When MgGa2Te4 in R-3m is calculated with HSE06+D3, the average volume per atom is 29.1 Å³ per atom.